{"compound": "C10H9NO4", "space_group": "P-1", "method": "r2SCAN+rVV10", "ratio of bulk modulus to shear modulus": 2.51, "compressional wave velocity [km/s]": 3.98, "sound velocity vT (shear mode) [km/s]": 2.03, "average speed of sound [km/s]": 2.27, "Debye characteristic temperature [K]": 324, "κL,min [W m⁻¹ K⁻¹]": 1.0}